## KTaO3 (Pm-3m), neutral O vacancy, 35-atom cell, from the pure elements
DFT-r2SCAN results
E_form: 6.45 eV